HgMg4SeTe4 (Imm2)
functional: optPBE-vdW
hole mass (harmonic mean over directions): 0.373 m_e

BiSe4Tl2Y (P2/m)
functional: HLE16
hole mass (harmonic mean over directions): 0.487 m_e

AsS3Sb (Pmn2_1)
functional: r2SCAN+D3(BJ)
hole mass (harmonic mean over directions): 1.041 m_e

As4Ga5P (Imm2)
functional: GLLB-SC
hole mass (harmonic mean over directions): 0.138 m_e

AgNaRb2Te4Ti (C222)
functional: PBEsol
hole mass (harmonic mean over directions): 0.624 m_e
shear modulus (Hill average): 7.46 GPa
Young's modulus (Hill average): 19.35 GPa
Poisson's ratio (Hill average): 0.297
longitudinal speed of sound in a polycrystal: 2.423 km/s

Br6IrKRb2 (Fm-3m)
functional: AM05
hole mass (harmonic mean over directions): 2.434 m_e
elastic constant C11: 35.10 GPa
elastic constant C12: 4.88 GPa
elastic constant C44: -1.53 GPa
highest zone-centre vibration of the computed cell: 226.2 cm⁻¹

AgF4H2K (I422)
functional: vdW-DF2
remark: doubtful
hole mass (harmonic mean over directions): 3.836 m_e

Al3As2Ga2P3 (R3m)
functional: r2SCAN+rVV10
hole mass (harmonic mean over directions): 0.271 m_e

Ge3Si3Sn4 (Cm)
functional: AK13
hole mass (harmonic mean over directions): 0.092 m_e

O4ScTa (I-4m2)
functional: r2SCAN+D3(BJ)-ATM
hole mass (harmonic mean over directions): 1.805 m_e

Cl4PbSr (P4/mmm)
functional: PBEsol
hole mass (harmonic mean over directions): 1.277 m_e
shear modulus (Hill average): 13.80 GPa
Young's modulus (Hill average): 37.17 GPa
elastic constant C11: 57.96 GPa
elastic constant C12: 39.27 GPa

AsP3Te6 (Cm)
functional: r2SCAN+D3(BJ)
remark: doubtful: the gap is so narrow that the bands may be inverted
hole mass (harmonic mean over directions): 0.146 m_e

Mg5S3Te2 (Imm2)
functional: PBEsol+D3(BJ)
hole mass (harmonic mean over directions): 0.579 m_e

CdO2Rb2 (I4/mmm)
functional: TM
hole mass (harmonic mean over directions): 2.013 m_e

AsLi6Sb (P4/mmm), 1/1 SL
functional: WC
hole mass (harmonic mean over directions): 0.308 m_e

BeCd3S2Se2 (R3m)
functional: r²SCAN
hole mass (harmonic mean over directions): 0.397 m_e

AlLiPtTi (F-43m)
functional: PBEsol
remark: doubtful
hole mass (harmonic mean over directions): 1.146 m_e

ZrGeO4 (Cmmm)
functional: PBEsol
hole mass (harmonic mean over directions): 1.696 m_e
shear modulus (Hill average): 107.5 GPa
Young's modulus (Hill average): 277.1 GPa
Poisson's ratio (Hill average): 0.288
longitudinal speed of sound in a polycrystal: 7.983 km/s

BiClInLaS4 (Cm)
functional: r²SCAN
hole mass (harmonic mean over directions): 1.207 m_e
highest zone-centre vibration of the computed cell: 308.7 cm⁻¹
energy of mixing from Bi2InS4Cl and La2InS4Cl in the C2/m structure: -15.35 meV/atom

Sc2As2STe5 (R3m)
functional: r2SCAN+rVV10
hole mass (harmonic mean over directions): 0.341 m_e

Cd6SSe3Te2 (P31m)
functional: PBEsol
hole mass (harmonic mean over directions): 0.182 m_e
shear modulus (Hill average): 14.80 GPa
Young's modulus (Hill average): 40.34 GPa
highest zone-centre vibration of the computed cell: 268.5 cm⁻¹
energy of mixing from Cd2SeTe and Cd2SeS in the P3m1 structure: -4.092 meV/atom
Poisson's ratio (Hill average): 0.363

HfN2Zn (R-3m)
functional: SOGGA
hole mass (harmonic mean over directions): 0.482 m_e

AsNaS2 (R-3m)
functional: LDA
remark: doubtful
hole mass (harmonic mean over directions): 0.846 m_e

Al4SiSnTe2 (I-4)
functional: LDA
hole mass (harmonic mean over directions): 0.214 m_e
shear modulus (Hill average): 29.16 GPa
Young's modulus (Hill average): 73.98 GPa
elastic constant C11: 79.64 GPa
elastic constant C12: 40.76 GPa